Simulation summary

* α-Ga2O3 (space group R-3c), Zn on Ga's site, charge +1, 2 unpaired electrons, no free-carrier scattering, 1e20 defects/cm³: r²SCAN + T-matrix and Boltzmann transport (remark: this method missed its lab check on dopants that give free carriers; the defect's scattering is probably a little low; leaves out scattering by the defect's spin or reorientation; the change in the bonds probably reaches beyond the atoms calculated; sensitive to a small gap between the defect's levels) average phonon-defect relaxation rate 1/τ at 1.5 THz, force-constant change only 1.0 ns⁻¹, average phonon-defect relaxation rate 1/τ at 2 THz, force-constant change only 3.2 ns⁻¹, average phonon-defect relaxation rate 1/τ at 3 THz, force-constant change only 25 ns⁻¹, average phonon-defect relaxation rate 1/τ at 4 THz, force-constant change only 58 ns⁻¹, average phonon-defect relaxation rate 1/τ at 6 THz, force-constant change only 50 ns⁻¹, average phonon-defect relaxation rate 1/τ at 8 THz, force-constant change only 130 ns⁻¹